Formula & Symmetry & Method & Remark & Enthalpy of mixing ΔH$_{mix}$ from the Cc end members CdSiPAs and CdGePAs [meV atom⁻¹] \\
\hline
Cd$_{2}$SiGeP$_{2}$As$_{2}$ & P1 & LAK & doubtful: it includes the strain energy of another functional's geometry & -0.265 \\